DFT results

We ran r2SCAN on RbKHf$_{4}$Sb$_{4}$ON [P4/mmm, No. 123] and found that its net magnetization is 0.00 μB/atom.

We ran r2SCAN on InPt$_2$Pa [Pnma, No. 62] and found that its net magnetization is 0.00 μB/atom.

When Ir$_8$Sr$_3$NaKSi$_8$ [I4mm, No. 107] is calculated with r2SCAN, the net magnetization is 0.00 μB/atom.

We ran r2SCAN on Zr$_4$Bi$_4$BaCs$_6$O$_{18}$ [P2/m, No. 10] and found that its net magnetization is 0.00 μB/atom.

When SnIn$_4$Mg$_4$Te$_{12}$ [C2, No. 5] is calculated with r²SCAN+rVV10, the net magnetization is 0.00 μB/atom.

When SnCdCu$_2$Te$_2$S$_2$ [Fmm2, No. 42] is calculated with r²SCAN+rVV10, the net magnetization is 0.00 μB/atom.

When V$_5$Nb$_3$O$_{20}$ [P4, No. 75] is calculated with r²SCAN+rVV10, the net magnetization is 0.00 μB/atom.

When In$_2$Pt$_2$LaLi$_3$ [R-3m, No. 166] is calculated with r2SCAN, the net magnetization is 0.00 μB/atom.

We ran HSE06 on ScZnCsSeS$_2$ [Cmc2$_1$, No. 36] and found that its net magnetization is 0.00 μB/atom.

When PbTi16Ge7O48 [P222] is calculated with HSE06, the net magnetization is 0.00 μB/atom.

We ran HSEsol on Mg$_3$CuYS$_5$ [Pnnm, No. 58] and found that its net magnetization is 0.00 μB/atom.

When SmLa$_3$Si$_4$O$_5$N$_6$ [P2$_1$3, No. 198] is calculated with r2SCAN (remark: 4f moments left out), the net magnetization is 0.00 μB/atom.